Relaxed structures from a DFT study of Si on C's site near the interface of SiO2 on 4H-SiC(1-100)

They can include metastable forms and reference structures, such as a clean host or a free molecule. Learned potentials proposed many of the starting structures, and made any amorphous part.

A periodic cell (C159H8O138Si225, charge +1, net moment 1 μB), relaxed in HSE06:
530
Lattice="12.3112 10.0772 0 -12.3112 10.0772 0 -0.1149 0.7693 25.09" pbc="T T T"
C -7.717 7.153 0.147
C 4.592 7.243 0.148
Si -4.684 5.148 0.18
Si 4.473 5.358 0.151
C -4.542 7.053 0.193
C 7.766 7.086 0.197
C 1.497 7.192 0.239
H -9.281 10.016 0.171
H 3.04 10.043 0.189
Si -4.709 15.268 0.16
Si 4.53 15.329 0.178
C 1.491 17.255 0.247
Si 1.46 5.305 0.321
Si -1.513 15.274 0.347
Si 1.5 15.37 0.324
Si -1.557 5.114 0.352
C -1.546 6.997 0.358
C -1.562 17.147 0.37
Si -6.478 12.876 0.886
Si -6.162 7.719 1.035
C -6.3 14.732 0.993
Si 2.958 2.804 1.121
C -3.158 4.532 1.136
Si -9.252 7.75 1.131
Si 3.053 7.783 1.137
Si 6.162 7.787 1.054
C -6.174 9.598 1.123
Si -2.816 12.878 1.079
Si 3.053 12.857 1.134
C 6.081 14.647 1.06
C -3.143 14.667 1.115
Si -0.032 2.643 1.171
Si -3.127 2.69 1.241
C -0.012 4.527 1.188
C 3.015 4.698 1.185
Si -3.068 7.689 1.19
Si -0.023 7.748 1.183
Si 9.213 7.77 1.208
C -9.271 9.62 1.196
C -3.067 9.573 1.153
C -0.059 9.63 1.201
C 3.049 9.644 1.212
C 6.173 9.664 1.168
C 9.194 9.657 1.194
Si 0.063 12.727 1.167
Si 6.109 12.767 1.154
C 0.003 14.614 1.186
C 3.043 14.745 1.198
Si -0.018 17.847 1.196
C -0.073 19.718 1.207
C 1.504 2.084 2.043
Si -10.81 10.268 2.049
Si -7.724 10.272 2.009
Si 4.602 10.284 2.035
C -7.822 12.185 1.973
Si -4.746 12.183 2.023
C 4.566 12.179 2.018
C -1.573 2.077 2.086
Si -4.624 9.996 2.07
Si -1.567 10.233 2.097
Si 1.512 10.268 2.059
Si 7.668 10.27 2.102
Si 10.726 10.264 2.109
C -1.491 12.144 2.087
C 1.565 12.16 2.051
C 7.638 12.161 2.082
C 6.153 7.125 2.85
Si -6.196 5.207 2.881
Si -3.125 5.195 2.924
Si 6.098 5.23 2.868
C -6.158 7.105 2.853
C -0.02 7.099 2.945
C 3.058 7.147 2.921
Si -3.117 15.311 2.937
C -0.02 17.18 2.949
C 3.06 17.214 2.921
Si -0.028 5.197 2.956
Si 3.039 5.261 2.95
C -3.094 7.089 2.954
Si -0.014 15.284 2.963
Si 3.056 15.327 2.958
C -3.096 17.196 2.955
Si -1.566 2.7 3.845
Si 1.513 2.709 3.824
C -4.663 4.589 3.81
C -1.579 4.586 3.824
C 1.515 4.598 3.846
C 4.588 4.606 3.798
Si -4.64 7.685 3.836
Si -1.558 7.724 3.842
Si 1.517 7.747 3.831
Si 7.666 7.743 3.821
Si -7.699 7.751 3.782
Si 4.607 7.758 3.787
C -10.803 9.636 3.826
C -7.706 9.65 3.796
C 1.505 9.636 3.832
C 4.602 9.644 3.812
Si -7.738 12.797 3.781
Si 1.529 12.786 3.832
Si 4.58 12.786 3.809
Si 7.657 12.78 3.841
C -1.577 14.671 3.821
C 1.52 14.675 3.85
C 4.592 14.675 3.813
C -4.662 14.751 3.841
Si -1.555 17.817 3.846
Si 1.522 17.826 3.831
C -4.632 9.562 3.874
C -1.57 9.623 3.856
C 7.673 9.627 3.855
C 10.742 9.623 3.862
Si -1.55 12.788 3.858
Si -4.615 12.906 4.067
Si -0.024 0.186 4.729
C -0.024 2.082 4.716
Si -3.102 10.249 4.745
Si -9.255 10.265 4.698
Si -6.175 10.255 4.707
Si -0.023 10.262 4.731
Si 3.055 10.262 4.708
Si 6.129 10.267 4.717
Si 9.209 10.261 4.743
C -9.256 12.161 4.692
C -6.206 12.16 4.714
C -0.017 12.16 4.718
C 3.054 12.158 4.709
C 6.118 12.158 4.699
C 9.205 12.156 4.724
C -3.066 12.157 4.779
Si -4.648 5.212 5.599
Si -1.571 5.222 5.602
Si 1.508 5.228 5.621
Si 4.591 5.233 5.585
C -7.707 7.127 5.57
C -4.639 7.096 5.607
C -1.561 7.115 5.612
C 1.515 7.122 5.61
C 4.604 7.128 5.572
C 7.671 7.15 5.608
Si -1.569 15.31 5.61
Si 1.512 15.307 5.625
Si 4.594 15.305 5.588
Si -4.649 15.354 5.624
C -1.562 17.197 5.614
C 1.516 17.2 5.61
Si -0.032 2.708 6.488
C -3.101 4.591 6.487
C -0.039 4.598 6.499
C 3.058 4.598 6.492
Si -9.247 7.744 6.484
Si -6.174 7.741 6.477
Si -3.099 7.737 6.498
Si -0.028 7.742 6.507
Si 3.062 7.744 6.485
Si 6.132 7.76 6.484
C -9.258 9.634 6.475
C -6.174 9.632 6.478
C -3.094 9.629 6.508
C -0.028 9.632 6.5
C 3.05 9.632 6.482
C 6.131 9.641 6.487
C 9.22 9.64 6.51
Si -9.265 12.785 6.469
Si -6.194 12.788 6.491
Si -3.075 12.789 6.542
Si -0.026 12.787 6.497
Si 3.048 12.785 6.479
Si 6.126 12.78 6.467
Si 9.214 12.781 6.499
C -6.188 14.677 6.469
C -3.102 14.681 6.492
C -0.039 14.676 6.501
C 3.057 14.676 6.497
C 6.121 14.666 6.469
Si -3.096 17.836 6.503
Si -0.026 17.823 6.508
C -0.025 19.709 6.499
C -7.727 12.156 7.334
C 4.59 12.157 7.33
C -1.555 2.09 7.398
C 1.502 2.081 7.353
Si -10.799 10.264 7.375
Si -7.718 10.259 7.355
Si -4.636 10.263 7.375
Si -1.555 10.265 7.405
Si 1.51 10.263 7.38
Si 4.59 10.264 7.36
Si 7.675 10.268 7.376
Si 10.758 10.271 7.401
C -4.643 12.16 7.359
C -1.542 12.166 7.421
C 1.503 12.158 7.361
C 7.667 12.159 7.355
C -6.165 7.117 8.244
C 6.145 7.121 8.246
Si -6.19 15.308 8.242
Si 6.124 15.302 8.237
Si -3.1 5.227 8.266
Si -0.049 5.227 8.284
Si 3.055 5.225 8.283
C -3.097 7.12 8.27
C -0.036 7.12 8.288
C 3.064 7.119 8.269
Si -3.097 15.313 8.275
Si -0.047 15.306 8.288
Si 3.057 15.302 8.285
C -3.097 17.204 8.272
C -0.035 17.198 8.289
C 3.065 17.197 8.268
Si 1.489 2.699 9.125
C -4.653 4.596 9.095
C 1.491 4.589 9.145
Si -7.687 7.733 9.142
Si 4.622 7.735 9.145
C -7.712 9.617 9.117
C -4.627 9.635 9.142
C 4.597 9.618 9.121
C 7.683 9.637 9.143
Si -7.719 12.785 9.086
Si -4.645 12.789 9.131
Si 1.491 12.776 9.132
Si 4.595 12.784 9.082
Si 7.666 12.787 9.123
C -4.653 14.676 9.097
C 1.492 14.667 9.149
Si -1.556 2.715 9.187
C -1.581 4.606 9.211
C 4.609 4.596 9.166
Si -4.634 7.748 9.151
Si -1.578 7.748 9.187
Si 1.515 7.744 9.154
Si 7.677 7.753 9.154
C -10.806 9.631 9.151
C -1.551 9.638 9.178
C 1.503 9.631 9.155
C 10.761 9.64 9.175
Si -1.549 12.793 9.204
C -1.58 14.685 9.217
C 4.61 14.673 9.166
Si -1.577 17.829 9.188
Si 1.517 17.822 9.153
C -9.259 12.124 9.909
C 3.055 12.124 9.91
Si -9.248 10.228 10.006
Si 3.062 10.228 10.009
Si -6.18 10.265 9.99
Si -3.092 10.276 10.047
Si 6.131 10.267 9.991
Si 9.22 10.278 10.045
C -6.201 12.149 9.954
C 6.112 12.149 9.954
C -3.112 12.159 10.021
C 9.199 12.16 10.016
C -0.011 2.099 10.103
Si -0.019 10.271 10.089
C -0.007 12.176 10.115
Si -0.019 20.35 10.084
Si -4.662 5.236 10.842
Si -4.662 15.315 10.845
Si 1.482 5.236 10.914
C -7.643 7.115 10.924
C -4.629 7.135 10.931
C 1.519 7.127 10.928
C 4.667 7.115 10.927
C 7.682 7.136 10.932
Si 1.483 15.314 10.917
C 1.52 17.204 10.928
Si 4.648 5.222 10.979
Si -1.594 5.258 11.018
C -1.6 7.151 10.991
Si -1.593 15.337 11.024
Si 4.65 15.298 10.978
C -1.599 17.231 10.992
Si -9.276 12.778 11.605
Si 3.037 12.777 11.607
C 3.033 4.588 11.735
Si -6.243 12.754 11.708
Si 6.07 12.755 11.706
C 3.035 14.665 11.736
C -3.191 4.566 11.779
Si 3.111 7.697 11.771
Si -6.134 7.807 11.826
Si -0.03 7.762 11.807
Si 6.176 7.808 11.827
C -9.234 9.569 11.785
C 3.076 9.569 11.789
C -6.171 9.68 11.753
C -3.088 9.698 11.833
C 6.14 9.681 11.754
C 9.223 9.699 11.831
Si -3.1 12.765 11.794
Si 9.211 12.765 11.789
C -6.104 14.627 11.848
C -3.191 14.644 11.783
C 6.209 14.627 11.848
Si -0.028 17.841 11.806
Si 3.112 17.774 11.768
Si -0.011 2.753 11.919
C -0.045 4.649 11.921
Si -3.137 7.822 11.87
C -0.017 9.626 11.882
Si -0.009 12.83 11.929
C -0.044 14.727 11.927
Si -3.137 17.901 11.869
C -0.016 19.705 11.878
C 1.615 2.052 12.646
Si -7.718 10.281 12.642
Si 4.594 10.281 12.644
C -7.796 12.171 12.581
C -4.707 12.2 12.629
C 4.517 12.17 12.582
C 7.605 12.201 12.628
C -1.574 2.089 12.706
Si -10.739 10.224 12.683
Si 1.572 10.223 12.688
Si -4.662 10.334 12.664
Si 7.65 10.335 12.663
C 1.618 12.129 12.652
C -1.574 12.166 12.712
Si -1.548 10.293 12.79
Si 10.764 10.294 12.786
O -3.617 4.944 13.131
O -3.62 15.02 13.134
O 3.28 6.923 13.22
O 3.284 17 13.218
O -0.076 7.1 13.304
O -0.072 17.18 13.305
Si 2.984 5.334 13.44
Si 2.989 15.412 13.44
O -5.926 7.506 13.451
O 6.385 7.506 13.452
O -3.342 7.569 13.498
Si -5.16 14.523 13.511
Si 7.154 14.524 13.511
O -3.341 17.646 13.497
Si 0.078 5.506 13.609
Si 0.083 15.586 13.613
H -1.64 2.478 13.731
H -1.641 12.553 13.738
O 2.122 2.527 13.926
O 2.126 12.603 13.93
O -5 12.912 13.866
O 7.315 12.913 13.864
H -7.678 9.829 14.046
H 4.634 9.829 14.048
Si -8.55 12.856 14.115
Si 3.765 12.857 14.116
O 1.56 5.247 14.181
O -10.578 9.72 14.212
O -4.703 9.728 14.176
O 1.734 9.713 14.215
O 7.61 9.728 14.176
O 1.565 15.327 14.183
O 3.996 4.403 14.312
Si -4.656 8.102 14.326
Si 7.656 8.102 14.325
O 4.001 14.481 14.312
O -1.49 9.832 14.361
O 10.822 9.832 14.357
O -5.679 5.119 14.846
O -0.927 5.089 14.799
O -5.688 15.195 14.843
O -0.918 15.17 14.806
O -8.117 12.163 15.479
O 4.199 12.163 15.48
O 2.792 7.742 15.746
Si 1.764 9.002 15.662
O 2.794 17.823 15.733
Si 1.764 19.081 15.657
O -4.657 7.828 15.918
O 7.655 7.826 15.916
Si -1.125 9.417 15.889
O 0.239 18.609 15.95
Si -1.124 19.493 15.884
O 0.237 8.532 15.955
O -1.29 3.097 16.445
Si -0.974 4.681 16.363
O -1.283 13.176 16.449
Si -0.965 14.76 16.37
Si -6.206 15.237 16.369
Si 6.106 15.24 16.37
O -7.238 6.41 16.454
O 5.077 6.411 16.455
O -2.357 8.685 16.602
O -2.353 18.755 16.597
O -10.023 10.098 16.743
O 2.29 10.099 16.744
Si -8.327 7.527 16.823
Si 3.99 7.528 16.83
O -0.798 10.699 16.794
O 11.511 10.698 16.791
Si -8.111 12.914 16.913
Si 4.205 12.914 16.914
O -6.825 13.864 16.953
O 5.489 13.865 16.952
O 2.957 3.85 17.1
O 0.453 4.927 17.125
O -2.18 5.446 17.094
O -7.686 9.021 17.087
O 4.629 9.024 17.087
O 2.959 13.926 17.103
O 0.459 15.002 17.139
O -2.174 15.525 17.098
O -4.883 5.27 17.24
Si -3.807 8.354 17.232
Si 8.508 8.352 17.228
O -4.879 15.341 17.23
Si -0.615 2.036 17.461
Si -0.613 12.114 17.466
O 0.932 2.425 17.709
Si -8.716 10.147 17.711
Si 3.597 10.149 17.711
O 0.934 12.499 17.717
Si 1.531 3.925 17.83
Si 1.537 13.998 17.84
O -8.123 11.643 17.921
O 4.191 11.644 17.922
Si -3.516 5.532 18.001
O -4.542 9.632 17.964
O 7.78 9.634 17.956
Si -3.515 15.607 17.996
O 3.265 7.108 18.221
O 3.242 17.185 18.206
O -3.638 7.14 18.327
O -3.641 17.214 18.324
O -1.28 2.144 18.921
O -1.281 12.221 18.925
O -3.442 4.368 19.146
O -3.446 14.44 19.14
O -9.117 9.597 19.183
O 3.196 9.602 19.183
O 1.796 4.339 19.367
O 1.808 14.402 19.379
Si -8.982 8.018 19.544
Si -4.315 10.201 19.498
Si 8.01 10.207 19.488
Si 3.331 8.026 19.554
O -2.744 9.795 19.639
O 9.579 9.792 19.629
O -4.444 11.863 19.782
O 7.879 11.864 19.769
O -7.501 7.762 20.128
O 4.799 7.781 20.171
Si -3.771 13.327 20.301
Si 8.546 13.325 20.303
O -0.627 8.178 20.355
O -0.616 18.248 20.353
Si -1.04 2.171 20.52
O 2.071 7.63 20.456
O -5.319 9.31 20.471
O 7.001 9.324 20.461
Si -1.045 12.248 20.525
O 2.082 17.702 20.466
Si -1.64 19.463 20.741
Si -1.654 9.386 20.75
Si 1.186 4.354 20.858
Si 1.199 14.416 20.871
O 0.18 3.101 21.008
O 0.382 5.757 21.048
Si -6.211 8.047 21.048
O 11.528 10.732 21.041
O 0.177 13.173 21.017
O -2.419 2.793 21.083
Si 0.605 7.362 21.062
Si 6.099 8.088 21.069
O -0.798 10.734 21.051
O -2.425 12.876 21.085
O 0.4 15.822 21.057
Si 0.613 17.43 21.065
O -5.372 6.665 21.22
O 6.927 6.698 21.252
O 7.773 14.249 21.431
O -4.537 14.27 21.423
O 2.409 4.167 21.942
O -2.638 8.975 21.959
O 9.684 8.981 21.95
O 2.419 14.209 21.955
Si -4.516 15.733 22.147
Si -4.521 5.636 22.153
O -3.085 6.418 22.361
O -3.079 16.51 22.365
O -6.839 8.274 22.517
O 5.497 8.38 22.537
O 0.626 7.909 22.572
O 0.613 17.968 22.579
Si -2.941 7.881 23.07
O -9.386 8.941 23.122
O 2.936 8.987 23.109
Si -2.939 17.979 23.069
Si 2.702 4.536 23.484
Si 2.738 14.568 23.498
Si 1.412 8.798 23.641
Si -7.846 8.873 23.599
Si 4.47 8.971 23.607
Si 1.398 18.86 23.648
O -5.008 5.461 23.707
O -11.548 10.295 23.703
O 0.784 10.312 23.693
O -7.337 10.426 23.703
O 4.962 10.53 23.746
O -4.999 15.536 23.703
O 4.047 5.457 23.751
O 4.092 15.466 23.764
O 1.421 5.442 23.91
O -4.308 8.249 23.92
O 8.006 8.252 23.918
O -1.795 10.925 23.9
O 10.492 10.941 23.912
O -4.67 11.04 23.896
O 7.648 10.981 23.878
O 1.462 15.488 23.924
H -1.622 5.452 24.036
H -1.602 15.591 24.037
O -1.666 8.094 24.051
O -1.666 18.202 24.057
Si -6.183 11.182 24.525
Si -0.33 1.034 24.578
O 2.815 3.295 24.567
Si -0.31 11.106 24.576
Si -3.22 11.249 24.603
Si 6.175 11.209 24.565
Si 9.07 11.286 24.617
O -6.569 12.778 24.578
O 2.853 13.329 24.583
O -0.1 2.65 24.783
O -0.081 12.728 24.786
O 5.969 12.814 24.763
O -3.128 12.897 24.759
O 9.083 12.904 24.83
